DFT results

| compound | symmetry | case | theory | remark | result |
|---|---|---|---|---|---|
| InGaZnO4 | P2/m | gold substitutional on gallium, with its cations ordered, net spin 1 μB at charge +1 and 0 μB at charge 0 | HSE06 + one-dimensional multiphonon theory | other routes probably dominate; such values missed their lab check badly, and real capture can be far faster | direct MPE electron capture cross section at 300 K (initial charge +1) 1.4e-21 cm²; direct MPE electron capture cross section at 150 K (initial charge +1) 1.3e-22 cm²; direct MPE electron capture cross section at 450 K (initial charge +1) 1.3e-20 cm²; electron capture coefficient Cn at 300 K by direct multiphonon capture, initial charge state +1 3.2e-14 cm³/s; thermal activation energy of σn near 300 K, electron capture at q = +1 0.13 eV; hole-capture cross section of the 0 charge state at 300 K, direct multiphonon process 4.5e-18 cm² |
| 4H-SiC | P63mc | Os on Si's site, on the quasi-cubic site of Si, net spin 1 μB at charge +1 and 0 μB at charge 0, in a metastable form at charge 0 | HSE06 + one-dimensional multiphonon theory | from an extrapolated curve; other routes probably dominate; such values missed their lab check badly, and real capture can be far faster | hole-capture cross section of the 0 charge state at 300 K, direct multiphonon process 2.9e-20 cm²; hole-capture cross section of the 0 charge state at 150 K, direct multiphonon process 2.9e-20 cm²; hole-capture cross section of the 0 charge state at 450 K, direct multiphonon process 4.3e-20 cm²; Cp (300 K, direct multiphonon capture, defect charge q = 0 before capture) 2.6e-13 cm³/s; Ea of the hole-capture cross-section σp(T) around 300 K (initial charge state q = 0) 0.01 eV |
| diamond cubic Si | Fd-3m | In on Si's site next to a vacancy of Si, net spin 0 μB at charge +1 and 1 μB at charge 0 | HSE06 + one-dimensional multiphonon theory | it has rearranged away from the named sites; other routes probably dominate; such values missed their lab check badly, and real capture can be far faster | hole-capture cross section of the 0 charge state at 300 K, direct multiphonon process 2.4e-20 cm²; hole-capture cross section of the 0 charge state at 150 K, direct multiphonon process 1.4e-21 cm²; hole-capture cross section of the 0 charge state at 450 K, direct multiphonon process 2.1e-19 cm²; Cp (300 K, direct multiphonon capture, defect charge q = 0 before capture) 3.7e-13 cm³/s; Ea of the hole-capture cross-section σp(T) around 300 K (initial charge state q = 0) 0.13 eV |
| alpha-quartz SiO2 | P3221 | Mg on Si's site next to interstitial H, net spin 0 μB at charge +1 and 1 μB at charge 0, in a metastable form at charge 0 | r2SCAN + one-dimensional multiphonon theory with HSE06 coupling | it has rearranged away from the named sites; one vibration describes it poorly; from an extrapolated curve; other routes probably dominate; such values missed their lab check badly, and real capture can be far faster | direct MPE electron capture cross section at 300 K (initial charge +1) 1.6e-15 cm² |
| monoclinic HfO2 | P21/c | hafnium-site vacancy, net spin 0 μB at charge -2 and 1 μB at charge -3, in a metastable form at charge -2 | HISS + one-dimensional multiphonon theory with HSE06 coupling | one charge is never the lowest (negative U); a lower electronic state was found; the carrier changes its orbital on the way; one vibration describes it poorly; from an extrapolated curve; such values missed their lab check badly, and real capture can be far faster | direct MPE electron capture cross section at 300 K (initial charge -2) 8e-19 cm² |
| diamond-cubic Ge | Fd-3m | substitutional rhodium, net spin 0 μB at charge +1 and 1 μB at charge 0 | HISS + one-dimensional multiphonon theory with HSE06 coupling | the carrier changes its orbital on the way; from an extrapolated curve; such values missed their lab check badly, and real capture can be far faster | hole-capture cross section of the 0 charge state at 300 K, direct multiphonon process 9.5e-16 cm² |
| hexagonal GaN | - | gallium-site vacancy paired with an arsenic substitutional on nitrogen, net spin 0 μB at charge -1 and 1 μB at charge -2 | r2SCAN + one-dimensional multiphonon theory with HSE06 coupling | the same atoms are lower as another defect; one charge is never the lowest (negative U); such values missed their lab check badly, and real capture can be far faster | direct MPE electron capture cross section at 300 K (initial charge -1) 3.9e-18 cm² |
| monoclinic Ga2O3 | - | silver substitutional on gallium, on the Ga site with 6 O neighbours at a mean 2.00 Å, net spin 1 μB at charge -1 and 0 μB at charge -2 | HSE06 + one-dimensional multiphonon theory | the host also self-traps holes; from an extrapolated curve; other routes probably dominate; depends on where the coupling is taken; such values missed their lab check badly, and real capture can be far faster | hole-capture cross section of the -2 charge state at 300 K, direct multiphonon process 4.7e-23 cm²; hole-capture cross section of the -2 charge state at 150 K, direct multiphonon process 2e-24 cm²; hole-capture cross section of the -2 charge state at 450 K, direct multiphonon process 1.5e-21 cm²; Cp (300 K, direct multiphonon capture, defect charge q = -2 before capture) 2.8e-16 cm³/s; Ea of the hole-capture cross-section σp(T) around 300 K (initial charge state q = -2) 0.18 eV |